Simulation summary

ωB97X-D3(BJ) run on gaseous Sb2, name: diantimony finished: Sb-Sb distance = 2.412 Å